Simulation summary

The reaction OH* + BuSH → SBu* + H2O (BuSH = butanethiol) on amorphous Ta2O5 with 4.7 OH per nm² (1.27 nm² cell, gas at 10 Pa) was studied in transition-state theory on rev-vdW-DF2//r2SCAN+rVV10 (remark: this method missed its lab check on sticking probabilities; a lower path may exist; one patch of a glass that a learned potential made; the slab has a lower form), where its log10 of the site-normalised net rate (s⁻¹) at 150 °C, parallel reactions not considered equals -1.4, its log10 of the site-normalised net rate (s⁻¹) at 250 °C, parallel reactions not considered equals -1.5, its log10 of the site-normalised net rate (s⁻¹) at 350 °C, parallel reactions not considered equals -1.5 and its log10 of the site-normalised net rate (s⁻¹) at 450 °C, parallel reactions not considered equals -1.5.